Computed values

SrPbSn2O6 (space group P4/mmm) by DFT (PBEsol) => m$_e$* 0.24 m₀
rhombohedral BiFeO3 (space group R3c), +0.75% biaxial strain in the (0001) plane by DFT (PBEsol) => m$_e$* 4.27 m₀
AlN$_5$Sc$_4$ (space group R$\bar{3}$m, No. 166) by DFT (r2SCAN) => m$_e$* 0.29 m₀
BrPSn (space group P3m1, No. 156) by DFT-LDA (remark: doubtful: the gap is so narrow that the bands may be inverted) => m$_e$* 0.36 m₀
S$_3$Se$_3$Sn$_2$Ti (space group P3m1, No. 156) by DFT (r2SCAN) => m$_e$* 0.81 m₀
zirconium chloride (space group P2/c, No. 13), external pressure of 8 GPa by DFT-LDA => m$_e$* 0.86 m₀
AlB$_3$N$_4$ (space group Pmm2, No. 25), external pressure of 3 GPa by rev-vdW-DF2 => m$_e$* 0.92 m₀
Rb2GeSe3 (space group C2/m), -1.6% uniaxial strain along [001] by DFT-LDA => m$_e$* 0.91 m₀
GeMgO$_4$Zn$_2$ (space group P$\bar{4}$2m, No. 111) by DFT (PBEsol) (remark: doubtful) => m$_e$* 0.50 m₀
lutetium orthotantalate (space group Cmmm, No. 65) by DFT-LDA (remark: doubtful) => m$_e$* 0.86 m₀
CdZn3S2Te2 (space group P-4m2), +0.8% biaxial strain in the (001) plane by DFT (PBE) => m$_e$* 0.09 m₀
silicon(IV) oxide (space group P6$_2$22, No. 180), +2% isotropic strain within the (11$\bar{2}$0) plane by DFT-LDA => m$_e$* 0.53 m₀; vs experimental value: SiO2 (amorphous): electron mass 0.5 m_e (film, tunnelling effective mass, thermally grown thin oxide, Fowler-Nordheim tunnelling)
4H-carborundum, +3% strain along [0001], no Poisson relaxation by DFT (PBE) => m$_e$* 0.35 m₀; vs experimental value: unstrained SiC (4H, P63mc): electron mass 0.36 m_e (conductivity)
GeSiN2O (space group Cm), -1.5% uniaxial strain along [010] by DFT (PBE) => m$_e$* 0.45 m₀
Al$_5$As$_2$PSb$_2$ (space group Cm, No. 8), +2.4% [001] uniaxial strain by DFT (r2SCAN) (remark: doubtful) => m$_e$* 0.36 m₀
Al4P3As (space group Amm2) by WC => m$_e$* 0.30 m₀
Al$_2$GaInSe$_6$, two-dimensional (2D) nanosheet, both in-plane lattice constants changed by +2.4% by PBE+D3(BJ) (remark: doubtful) => m$_e$* 0.20 m₀
Ca$_2$O$_6$SiTi (space group Fm$\bar{3}$m, No. 225) by DFT (PBEsol) => m$_e$* 0.97 m₀
CsCl-type caesium iodide (space group Pm$\bar{3}$m, No. 221), external pressure of 4 GPa by SCAN => m$_e$* 0.44 m₀; vs experimental value: CsI (CsCl type, Pm-3m) at ambient pressure: electron mass 0.96 m_e (polaron mass)
Al$_2$CS (space group R3m, No. 160) by PBE+D4 => m$_e$* 0.33 m₀
Na$_2$O$_3$Zn$_2$ (space group P2$_1$/c, No. 14), -3.6% isotropic strain within the (100) plane by DFT (r2SCAN) => m$_e$* 0.28 m₀
HfN$_8$Si$_4$Ti (space group Pm, No. 6) by DFT (PBEsol) (remark: doubtful) => m$_e$* 1.69 m₀
Al$_2$BN$_6$Sc$_3$ (space group C2/m, No. 12) by DFT (r2SCAN) (remark: doubtful) => m$_e$* 0.53 m₀
InN$_2$Y (space group R$\bar{3}$m, No. 166) by rev-vdW-DF2 => m$_e$* 0.16 m₀
Mg$_2$S$_4$SeZn$_3$ (space group R3m, No. 160), +3% [11$\bar{2}$0] uniaxial strain by DFT (PBE) => m$_e$* 0.18 m₀
Cu$_7$InO$_4$ (space group C2/m, No. 12) by DFT (PBEsol) (remark: doubtful: the gap is so narrow that the bands may be inverted) => m$_e$* 0.16 m₀
BBaF$_2$InO$_3$ (space group P$\bar{6}$2c, No. 190) by DFT (r2SCAN) => m$_e$* 0.51 m₀
Li2NbBiO6 (space group R3) by DFT (PBE) => m$_e$* 0.67 m₀
SnSi3C4 (space group Amm2), +1.6% uniaxial strain along [100], other dimensions held by DFT (PBEsol) => m$_e$* 0.29 m₀
Ag$_5$Cl$_2$PS$_4$ (space group Amm2, No. 38) by DFT (PBEsol) => m$_e$* 0.22 m₀
BiSSbTe$_2$ (space group R3m, No. 160), -2% isotropic strain within the (0001) plane by PBE+D3(BJ) => m$_e$* 0.15 m₀
H$_4$KN$_2$Na (space group Pm, No. 6) by DFT (PBEsol) => m$_e$* 0.41 m₀